Compound & Case & Theory & Remark & Result \\
\hline
gas-phase reaction [LuF3]2 → 2 LuF3 & - & a collision-limit estimate on r²SCAN-D4//PBE0-D3(BJ) & not checked against measurements & log10 of an upper bound on the high-pressure rate constant in s⁻¹ (200 °C) -11.5; log10 of an upper bound on the high-pressure rate constant in s⁻¹ (300 °C) -6.2; log10 of an upper bound on the high-pressure rate constant in s⁻¹ (400 °C) -2.5 \\
bare, unpassivated (0001) surface of the α polymorph of Al$_{2}$O$_{3}$ & Cl atom (bonded to Ti) of intact adsorbed TiCl4, coverage 0.73 × 10¹⁴ cm⁻² & r²SCAN on r²SCAN+rVV10 geometries & partly dissociated, with a bond stretched by over 18% & Bader charge of Cl (ground state) -0.51 e; Bader charge of Cl (with the core hole, counting its charge) 0.06 e; adsorbate's gain of Bader electrons with the core hole (which overstates the charge transfer) 0.29 \\
CHCNH2 adsorbed on Co(0001) & - & r²SCAN+rVV10//rev-vdW-DF2 & the same calculation in rev-vdW-DF2 missed its lab check & adsorption energy (negative if bound) -3.29 eV; formation energy (against CH4(g), NH3(g) and H2(g)) 2.30 eV \\
anion-substituted wurtzite Al$_{0.67}$Sc$_{0.33}$N with 2.08 C and 2.08 O atoms per 100 anion sites & relaxed lattice parameters and positions (zero stress), one Al$_{32}$Sc$_{16}$CN$_{46}$O SQS, no configurational averaging & r2SCAN & not checked against measurements & lattice constant a 3.270 Å; lattice constant c 4.998 Å \\
a-In-Zn-O (cation ratio In:Zn = 1:1) & In atom (with a share of the trapped electrons; neighbours O at 2.13, 2.20, 2.25 and 2.26 Å; nearest metal In at 2.97 Å; 1.69 Å from the defect) at an O vacancy (charge 0; the missing O was bonded to 2 In and 1 Zn; nearest metals In at 1.7 Å, Zn at 1.7 Å, In at 1.8 Å, Zn at 3.4 Å and Zn at 3.5 Å) & r2SCAN & a learned potential made the glass & gain of s electrons in the atom's sphere (relative to the same atom without the defect) 0.10 \\
rutile TiO2 with 1 Mg for Ti and 2 Sb for Ti in 8 formula units & lowest arrangement found, stress-free, space group Imm2 & PBEsol & not checked against measurements; its symmetry isn't settled; a negative frequency is imaginary & lowest zone-center optical phonon (24-atom cell, no LO-TO splitting) -4 cm-1; highest zone-center optical phonon (24-atom cell, no LO-TO splitting) 797 cm-1 \\
the reaction Ti(cyclo[CCHCHCHCHCH])* → Ti* + cyclo[CCHCHCHCHCH]* on N/Ti-terminated TiN(100) & - & rev-vdW-DF2 & this method puts whole depositions too far uphill & reaction energy (each species adsorbed separately) 1.75 eV \\
ring-to-chain isomerization of adsorbed C6 on Rh(111) & chain-C6: a chain of bare carbon atoms, ring-C6: a ring of bare carbon atoms & rev-vdW-DF2 & - & C-C distance in the transition state (breaking bond) 2.21 Å; magnitude of the transition state's imaginary frequency (rigid slab) 460 cm-1; net Bader charge on the adsorbate in the transition state -1.03 e; zero-point correction to the forward barrier -0.08 eV \\